DFT results

r2SCAN run on diffusive transport of phosphorus along the Ir(111)/TiN(111) coincidence interface (TiN terminated by N), 16:13 lattice match, 13.9° rotation, strains of 0.8% and 0.8% in TiN (remark: this method missed its lab check; an idealized interface) finished: substitutional phosphorus energy relative to the most stable phosphorus state there = 0.01 eV, energy difference between the substitutional P–vacancy pair on Ir sites and the most stable state of P there = 0.62 eV, interstitial or interstitialcy P defect energy, with the most stable P state there as zero = 0.00 eV